Simulation summary

At the r²SCAN level, a Ga atom (bonded to 4 O; 3.94 Å from the defect) at an O vacancy holding one H (charge +1; as H on metal; the missing O was bonded to 1 In, 1 Ga and 2 Zn; nearest metals Ga at 1.9 Å, In at 2.3 Å, Zn at 2.6 Å, Zn at 3.1 Å and In at 3.6 Å) in non-crystalline InGaZnO4 (remark: such values missed their lab check; a learned potential made the glass; includes a lasting rearrangement of the glass) shows a quadrupole coupling C_Q of ⁷¹Ga of 17.9 MHz and a field-gradient asymmetry η of 0.27.